Task: estimate the r²SCAN+U result for RbFeMo2O8 in No. 164.
Answer: nearest neighbours (Mo–O) 1.72 Å, nearest neighbours (Fe–O) 1.99 Å and nearest neighbours (Rb–O) 3.01 Å

Q: What does r²SCAN + spin-orbit coupling give for holes in Bi2OS2 in P4/nmm (remark: The undoped crystal's own electrons and holes change the coefficient by 10 μV/K or more up to 10¹⁸ per cm³ at 600 K and up to 10¹⁹ at 900 K, and the second set's often at heavier doping and lower temperature too. Those values, of which some even have their sign reversed, hang on the gap, and on giving electrons and holes the same relaxation time. r2SCAN usually makes a gap too narrow. HSE06 gives these bands a gap of 0.64 eV)?
A: The Seebeck coefficient at 900 K (doping 1e+18 per cm³) is -20 μV/K, the Seebeck coefficient at 900 K (doping 1e+19 per cm³) is 211 μV/K, the Seebeck coefficient at 900 K (doping 1e+20 per cm³) is 196 μV/K and the Seebeck coefficient at 900 K (doping 1e+21 per cm³) is 76 μV/K.

Q: What does r²SCAN give for BaSr2In6O12 in P-6 (at 600 K)?
A: The lattice thermal conductivity is 2.6 W/(m K), the isotopically pure lattice thermal conductivity is 2.6 W/(m K), the lattice thermal conductivity in 100 nm grains is 2.2 W/(m K), the lattice thermal diffusivity is 0.90 mm²/s, the isochoric heat capacity is 2.88 MJ/(m³ K) and the heat capacity weighted anharmonic linewidth percent of frequency is 5.5.

Task: estimate the HSE06 + spin-orbit coupling result for holes in Ge3TeSe2 in No. 11.
Answer: Seebeck coefficient at 600 K (doping 1e+18 per cm³) 97 μV/K, Seebeck coefficient at 600 K (doping 1e+19 per cm³) 336 μV/K, Seebeck coefficient at 600 K (doping 1e+20 per cm³) 154 μV/K and Seebeck coefficient at 600 K (doping 1e+21 per cm³) 34 μV/K

Q: What does HSE06 + spin-orbit coupling give for n-type carriers in Al5P3S3 in No. 25?
A: The Seebeck coefficient at 300 K (doping 1e+18 per cm³) is -443 μV/K, the Seebeck coefficient at 300 K (doping 1e+19 per cm³) is -252 μV/K, the Seebeck coefficient at 300 K (doping 1e+20 per cm³) is -104 μV/K and the Seebeck coefficient at 300 K (doping 1e+21 per cm³) is -29 μV/K.

Task: estimate the r²SCAN + spin-orbit coupling result for MgB4 in Pnma (remark: The undoped crystal's own electrons and holes change the coefficient by 10 μV/K or more up to 10¹⁸ per cm³ at 600 K and up to 10¹⁹ at 900 K, and the second set's often at heavier doping and lower temperature too. Those values hang on the gap, and on giving electrons and holes the same relaxation time. r2SCAN usually makes a gap too narrow. HSE06 gives these bands a gap of 0.67 eV).
Answer: undoped Seebeck coefficient (a, 300 K) 738 μV/K, undoped Seebeck coefficient (a, 600 K) 407 μV/K, undoped Seebeck coefficient (a, 900 K) 293 μV/K, undoped Seebeck coefficient (b, 300 K) -541 μV/K, undoped Seebeck coefficient (b, 600 K) -317 μV/K and undoped Seebeck coefficient (b, 900 K) -236 μV/K

Task: estimate the r²SCAN and r²SCAN+rVV10 result for pseudocubic CdIn2Se4.
Answer: largest Pockels coefficient 4.74 pm/V, largest n3r 82.1 pm/V and largest n3r over the permittivity along the field 8.00 pm/V

Q: What does r²SCAN+U give for SrCo2F6 in No. 162?
A: The isochoric specific heat at 298 K is 0.614 J/(g K).

Task: estimate the HSE06 + spin-orbit coupling result for electrons in Y2SiO4(CO3) in P-1.
Answer: Seebeck coefficient at 300 K (doping 1e+18 per cm³) -745 μV/K, Seebeck coefficient at 300 K (doping 1e+19 per cm³) -546 μV/K, Seebeck coefficient at 300 K (doping 1e+20 per cm³) -348 μV/K and Seebeck coefficient at 300 K (doping 1e+21 per cm³) -150 μV/K

Task: estimate the r²SCAN result for Sr2HfO4 in P42/ncm.
Answer: strongest Raman line 591 cm-1, strongest Raman line percent of area 16, strongest Raman line efficiency 28 ×10⁻⁹ per cm per sr, total Raman efficiency 180 ×10⁻⁹ per cm per sr and mean electronic permittivity 3.76

Q: What does r²SCAN+rVV10 give for beta-ZrNCl?
A: The nearest neighbours (Zr–N) is 2.13 Å and the nearest neighbours (Zr–Cl) is 2.75 Å.

Q: What does HSE06 + spin-orbit coupling give for holes in CuGaOS in P21/c?
A: The Seebeck coefficient at 900 K (doping 1e+18 per cm³) is 783 μV/K, the Seebeck coefficient at 900 K (doping 1e+19 per cm³) is 591 μV/K, the Seebeck coefficient at 900 K (doping 1e+20 per cm³) is 393 μV/K and the Seebeck coefficient at 900 K (doping 1e+21 per cm³) is 194 μV/K.

Q: What does r²SCAN + spin-orbit coupling give for holes in MgGa2Se4 in No. 82?
A: The highest power factor over relaxation time (300 K) is 11 ×10¹⁰ W/(m K² s), the highest power factor over relaxation time (600 K) is 29 ×10¹⁰ W/(m K² s) and the highest power factor over relaxation time (900 K) is 43 ×10¹⁰ W/(m K² s).

Task: estimate the r²SCAN result for La2InSbO7 in No. 74.
Answer: rms displacement along one axis at 298 K (La) 0.073 Å, rms displacement along one axis at 298 K (In) 0.062 Å, rms displacement along one axis at 298 K (Sb) 0.053 Å and rms displacement along one axis at 298 K (O) 0.079 Å

Q: What does r²SCAN give for In2CrS4 in No. 74?
A: The mean phonon frequency is 193 cm-1, the Debye temperature of the mean phonon frequency is 371 K, the widest phonon gap is 8 cm-1, the zero point energy is 35.9 meV/atom and the isochoric specific heat at 298 K is 0.391 J/(g K).

Task: estimate the r²SCAN + spin-orbit coupling result for holes in ZrSnS3 in Pnma (remark: The undoped crystal's own electrons and holes change the coefficient by 10 μV/K or more up to 10¹⁸ per cm³ at 900 K, and the second set's often at heavier doping and lower temperature too. Those values hang on the gap, and on giving electrons and holes the same relaxation time. r2SCAN usually makes a gap too narrow. HSE06 gives these bands a gap of 1.52 eV).
Answer: Seebeck coefficient at 900 K (doping 1e+18 per cm³) 570 μV/K, Seebeck coefficient at 900 K (doping 1e+19 per cm³) 453 μV/K, Seebeck coefficient at 900 K (doping 1e+20 per cm³) 259 μV/K and Seebeck coefficient at 900 K (doping 1e+21 per cm³) 94 μV/K

Task: estimate the HSE06 + spin-orbit coupling result for holes in Ba3WO6 in No. 148 (remark: The holes are so heavy that they may hop rather than move in bands, which the calculation assumes).
Answer: Seebeck coefficient at 900 K (doping 1e+18 per cm³) 880 μV/K, Seebeck coefficient at 900 K (doping 1e+19 per cm³) 681 μV/K, Seebeck coefficient at 900 K (doping 1e+20 per cm³) 483 μV/K and Seebeck coefficient at 900 K (doping 1e+21 per cm³) 285 μV/K

Task: estimate the r²SCAN+rVV10 result for CrPSeS3 in No. 12 (T/K = 300).
Answer: median speed (heat carriers along the best direction) 2.6 km/s and median lifetime (heat carriers along the best direction) 26 ps

Q: What does HSE06 + spin-orbit coupling give for n-type carriers in Ba3PtAl10O20 in No. 12 (remark: The electrons are so heavy that they may hop rather than move in bands, which the calculation assumes)?
A: The Seebeck coefficient at 600 K (doping 1e+18 per cm³) is -762 μV/K, the Seebeck coefficient at 600 K (doping 1e+19 per cm³) is -563 μV/K, the Seebeck coefficient at 600 K (doping 1e+20 per cm³) is -364 μV/K and the Seebeck coefficient at 600 K (doping 1e+21 per cm³) is -160 μV/K.

Q: What does r²SCAN + spin-orbit coupling give for CdSnSbAs in No. 24 (remark: The undoped crystal's own electrons and holes change the coefficient by 10 μV/K or more up to 10¹⁹ per cm³ at 300 K, up to 10¹⁹ at 600 K and up to 10²⁰ at 900 K, and the second set's often at heavier doping and lower temperature too. Those values, of which some even have their sign reversed, hang on the gap, and on giving electrons and holes the same relaxation time. r2SCAN usually makes a gap too narrow. HSE06 gives these bands a gap of 0.01 eV)?
A: The undoped conductivity over relaxation time (a, 300 K) is 0.52 ×10¹⁸ per Ω m s, the undoped conductivity over relaxation time (a, 600 K) is 1.5 ×10¹⁸ per Ω m s, the undoped conductivity over relaxation time (a, 900 K) is 3.0 ×10¹⁸ per Ω m s, the undoped conductivity over relaxation time (b, 300 K) is 0.45 ×10¹⁸ per Ω m s, the undoped conductivity over relaxation time (b, 600 K) is 1.3 ×10¹⁸ per Ω m s and the undoped conductivity over relaxation time (b, 900 K) is 2.9 ×10¹⁸ per Ω m s.

Q: What does r²SCAN give for CaCO3 in No. 150?
A: The isochoric specific heat at 298 K is 0.793 J/(g K).

Q: What does r²SCAN+rVV10 give for Ba6TeSe5 in No. 12 (T/K = 600)?
A: The lattice thermal conductivity (a) is 2.3 W/(m K), the lattice thermal conductivity (b) is 2.2 W/(m K) and the lattice thermal conductivity (c) is 2.4 W/(m K).

Task: estimate the r²SCAN result for Sr2As6O11 in P1.
Answer: spontaneous polarisation 12.0 μC/cm², switching barrier upper bound 4.3 meV/atom, polar well depth upper bound 1.2 meV/atom, ideal switching field upper bound 15.6 MV/cm and non-polar reference's energy above the crystal 1.2 meV/atom

Q: What does r²SCAN give for Nb2Ru3Ge2 in No. 160?
A: The mean on site force constant (Nb) is 221 N/m, the mean on site force constant (Ru) is 230 N/m and the mean on site force constant (Ge) is 148 N/m.